Computed values

crystal, space group, system, method, remark, static k value
CuScGeS4, #82, -, DFT (r2SCAN), -, 9
NaAl2BiO6, #146, -, DFT (r2SCAN), doubtful, 12
ZnSiO3, #161, -, DFT (r2SCAN), -, 24
Ca4SeTe3, #65, -, DFT (LDA), doubtful, 13
RbLi2InBr4Cl2, P-1, -, DFT (PBEsol), -, 7
Bi2GeO5, #36, -, DFT (PBEsol), -, 31
NaAuH2, R-3m, -, DFT (PBEsol), -, 9
Cd5BeS4Se2, #25, -, DFT (PBEsol), doubtful, 10
CaBeSi2As4, I-4, -, DFT (PBEsol), doubtful, 15
Ba3AsBr3, Pm-3m, -, DFT (r2SCAN), doubtful, 11
Ba3Hf2PbO9, #164, -, DFT (PBEsol), -, 45
RbBa2AgBr6, #146, -, DFT (r2SCAN), -, 7
PbB2Se2S2, #5, -, DFT (PBEsol), -, 27
CsCuS, #63, -1.2% uniaxial strain along [010], DFT (r2SCAN), -, 7
RbLiTeBr6, #149, -, DFT (PBEsol), -, 9
CsLiZnO2, I-4m2, -, r2SCAN+D3(BJ)-ATM, -, 12